DFT results

## AlB3N4 (P-6m2, #187), at 8 GPa
PBE+D3(BJ) results
volume strain εV: -14.49 %

## SbTaAs2Cl2 (P3m1, #156), at 4 GPa
PBE+D3(BJ) results
volume strain εV: -8.208 %

## V2MoS6 (P42/mnm), at 10 GPa
r2SCAN results
volume strain εV: -7.104 %

## Pb2SnNbO6 (P4/mmm, #123), at 10 GPa
LDA results
volume strain εV: -5.269 %

## Pb2SnSe3 (P-3m1), at 2 GPa
PBE results
volume strain εV: -3.831 %

## Cu2Co3Ni3 (R-3m, #166), at 5 GPa
PBE results
volume strain εV: -2.604 %

## Cd2Zn3SeTe4 (R3m, #160), at 2 GPa
r2SCAN results
volume strain εV: -3.749 %

## LaBiFe2O6 (R32, #155), at 2.5 GPa
PBEsol results
volume strain εV: -1.485 %

## Pb2Si4CGe5 (P3m1, #156), at 4.5 GPa
r2SCAN+rVV10 results
volume strain εV: -7.118 %

## LaIr3 (R-3m, #166), at 12 GPa
r2SCAN results
volume strain εV: -5.116 %

## YH2F (P4/mmm, #123), at 6 GPa
PBEsol results
volume strain εV: -10.52 %

## Sr2TiN2Br2 (I4/mmm, #139), at 10 GPa
PBEsol results
volume strain εV: -13.14 %

## SnGeTi2O8 (P3), at 3 GPa
r2SCAN results
volume strain εV: -14.89 %

## Ta2Re2SeTe7 (P3m1, #156), at 1.5 GPa
r2SCAN+rVV10 results
volume strain εV: -3.549 %

## GeSi4C5 (R3m), at 1 GPa
rev-vdW-DF2 results
volume strain εV: -1.150 %

## C36 NbCo2, at 10 GPa
r2SCAN results
volume strain εV: -3.569 %